Simulation summary

tetragonal SrRhGe3 [I4mm], neutral Ge-site vacancy (4-fold site), supercell size: 25 atoms by r2SCAN => density of states within about 0.4 eV of the Fermi energy 0.409 states/eV per atom
AgCu [P4/nmm], (100) surface, 8.5 Å film by PBEsol => density of states within about 0.2 eV of the Fermi energy 0.309 states/eV per atom
triclinic InSb2Se [P-1], (010) facet, film thickness 20.9 Å by HSE06 => conduction band minimum below the vacuum level 3.85 eV
Pd8SnAs2 [P-1], (100) surface, 4.5 Å film by r2SCAN+D3(BJ)-ATM => surface formation energy 1.41 J/m2